{"compound": "Nb3TaRu4", "space_group": "P4/mmm", "method": "DFT-HSE06", "calculated E_gap [eV]": 0.0}
{"compound": "TiVMo2O6", "space_group": "R3", "system": "-1% strain applied along the [0001] axis", "method": "PBEsol+DMFT", "calculated E_gap [eV]": 0.0}
{"compound": "C12H10Cl2HgN2O4", "space_group": "P-1", "system": "at 2 GPa", "method": "HSE06+D3(BJ)", "calculated E_gap [eV]": 3.1}
{"compound": "AlGa2N2P", "space_group": "Imm2", "method": "DFT-r2SCAN", "calculated E_gap [eV]": 0.5}
{"compound": "AlSeF", "space_group": "C2/m", "method": "DSH", "calculated E_gap [eV]": 5.4}
{"compound": "BiSe2", "space_group": "C2/m", "system": "+1.5% biaxial strain in the (001) plane", "method": "DFT (LDA)", "calculated E_gap [eV]": 0.6}
{"compound": "LaNaSeSO8", "space_group": "P3m1", "system": "in the LaAgSeSO8 lattice", "method": "DFT-HSE06", "calculated E_gap [eV]": 5.9}
{"compound": "Cu7Ag", "space_group": "P-6m2", "method": "TPSS", "calculated E_gap [eV]": 0.0}
{"compound": "BaYAgSe3", "space_group": "Cmcm", "method": "DFT-HSE06", "calculated E_gap [eV]": 2.1}
{"compound": "Li2ThBi2", "space_group": "P-3m1", "system": "pressure: 2 GPa", "method": "LDA+SOC", "calculated E_gap [eV]": 0.0}
{"compound": "AuCuO", "space_group": "P2_1/m", "system": "(100)-plane biaxial strain: +1%, cell clamped out of plane", "method": "DFT-PBEsol", "remark": "doubtful: the gap is so narrow that the bands may be crossed or inverted", "calculated E_gap [eV]": 0.1}
{"compound": "CuRhAl4", "space_group": "Cmmm", "method": "DFT-HSE06", "calculated E_gap [eV]": 0.0}
{"compound": "Al2Se3", "space_group": "Pna2_1", "method": "evGW0@PBEsol", "calculated E_gap [eV]": 1.9, "lab value": "Al2Se3 (α): band gap = 3.1 eV"}
{"compound": "Co2PtNi2Al5", "space_group": "P4/mmm", "method": "DFT-r2SCAN", "calculated E_gap [eV]": 0.0}
{"compound": "Zr7Ni6", "space_group": "R-3m", "method": "DFT-HSE06", "calculated E_gap [eV]": 0.0}
{"compound": "VTe", "space_group": "Cmcm", "system": "under biaxial strain of -2% in the (001) plane", "method": "HSE12s", "calculated E_gap [eV]": 0.9}
{"compound": "1T-MoS2", "system": "pressure: 1 GPa", "method": "DFT (LDA)", "calculated E_gap [eV]": 0.0}
{"compound": "MgIn2Se2Te2", "space_group": "C2", "system": "-3.6% biaxial strain in the (001) plane, other dimensions held", "method": "rSCAN", "calculated E_gap [eV]": 1.4}
{"compound": "Ba2TiBiSe6", "space_group": "R-3", "system": "in the Sr2TiBiSe6 lattice", "method": "DFT-r2SCAN", "calculated E_gap [eV]": 0.0}
{"compound": "ordered Zr0.75Ti0.25Bi", "space_group": "P3m1", "method": "vdW-DF3-opt1", "calculated E_gap [eV]": 0.0}
{"compound": "Na2AgCoCl6", "space_group": "P-3m1", "method": "DFT-HSE06", "calculated E_gap [eV]": 2.5}
{"compound": "Re2GaC", "space_group": "P63/mmc", "system": "at 10 GPa", "method": "DFT-PBEsol", "calculated E_gap [eV]": 0.0}
{"compound": "K2InYI6", "space_group": "R3", "method": "revM06", "calculated E_gap [eV]": 5.0}
{"compound": "SiSe2", "space_group": "Ibam", "system": "+1.5% strain applied along the [100] axis", "method": "DFT (LDA)", "calculated E_gap [eV]": 2.1, "lab value": "unstrained SiSe2 (phase not stated): band gap = 2.4 eV"}
{"compound": "Mg3Cd2HgTe6", "space_group": "Cm", "system": "+3% strain applied along the [100] axis", "method": "DFT-r2SCAN", "calculated E_gap [eV]": 1.3}
{"compound": "Y2Al3Si2", "space_group": "C2/m", "system": "under biaxial strain of -3.6% in the (100) plane", "method": "LDA (VWN)", "calculated E_gap [eV]": 0.0}
{"compound": "HfSnPtSe6", "space_group": "P3m1", "method": "HSE06+D3(BJ)", "calculated E_gap [eV]": 0.6}
{"compound": "Pd3Co", "space_group": "P6_3/mmc", "system": "under biaxial strain of -0.75% in the (0001) plane", "method": "PBEsol+DMFT", "calculated E_gap [eV]": 0.0}
{"compound": "V3W", "space_group": "Immm", "method": "vdW-DF", "calculated E_gap [eV]": 0.0}
{"compound": "Fe6GaCd", "space_group": "P4/mmm", "system": "in the Fe6GaIn lattice", "method": "LAK", "calculated E_gap [eV]": 0.0}
{"compound": "MgInSnSb", "space_group": "P4mm", "system": "+0.75% strain applied along the [001] axis", "method": "DFT-r2SCAN", "calculated E_gap [eV]": 0.0}
{"compound": "IrSbSe", "space_group": "P2_1/c", "method": "DFT-HSE06", "calculated E_gap [eV]": 0.9}